Computed values

Q: What does RPBE//rev-vdW-DF2 give for Rh(acac)(CO)2 adsorbed on Rh(111) precovered with 10.2 O per nm² (1.57 nm² cell, acac: acetylacetonate) (remark: the same calculation in rev-vdW-DF2 missed its lab check on clean surfaces; it binds differently on the clean surface)?
A: The change in adsorption energy from the clean surface (positive if weaker) is 1.25 eV.